Ta2Ti3C2N3 (P-6m2) by DFT-PBEsol (remark: without LO-TO splitting) -> highest optical phonon frequency at Γ 684 1/cm
Ti2Co (I4/mmm) by DFT (LDA) -> electronic density of states near the Fermi level (within about 0.2 eV) 1.035 states/eV per atom, average Fermi velocity 2.479 10⁵ m/s, largest atomic spin magnetic moment 0.000 μ_B
Ir2PdGa3 (P4/mmm, #123), +4.5% shear strain between [100] and [001] by DFT-HSE06 -> wavenumber of the lowest-lying optical phonon at the Brillouin zone centre (negative if imaginary) 36.59 1/cm
CsWBr6 (R-3m) by AM05 -> electronic density of states near the Fermi level (within about 0.2 eV) 1.293 states/eV per atom
Pb7Se6Te (R3m) by DFT-HSE06 -> calculated smallest valence-to-conduction band gap at the same k-point 1.696 eV, harmonic mean of the directional hole effective masses 0.669 m0
Ca2Rh3Ni (R-3m, #166), +1% uniaxial strain along [1-100] by WC -> calculated E_gap 0.00 eV
Rb2SF4Br2 (I4/mmm, #139) by vdW-DF3-opt2 (remark: doubtful) -> harmonic mean of the directional hole effective masses 0.435 m0
AuAsTe4 (C2/m), +1.5% uniaxial strain along [100] by DFT-PBEsol -> a 12.79 angstrom, lattice constant b 4.163 angstrom, unit cell dimension c 7.131 angstrom, volumetric mass density 8.278 g/cm³, ⟨d_NN⟩ 2.831 angstrom, shortest Au–X distance (X in the first shell) 2.807 angstrom